Simulation summary

When the recoil ejection of N from the surface of initially clean Mo(110) with 7.2 N atoms added per nm² (outermost N atom with 3 N-Mo bonds to the surface, 6.784 eV recoil along the outward surface normal, 0.84 nm² cell, 0 K, single trajectory) is calculated with r2SCAN molecular dynamics, the elevation of N relative to its starting height at an elapsed time of 5.86 fs is 0.53 Å, the elevation of N relative to its starting height at an elapsed time of 13.96 fs is 1.05 Å, the elevation of N relative to its starting height at an elapsed time of 27.21 fs is 1.57 Å, the elevation of N relative to its starting height at an elapsed time of 44.06 fs is 2.01 Å and the elevation of N relative to its starting height at an elapsed time of 69.32 fs is 2.53 Å.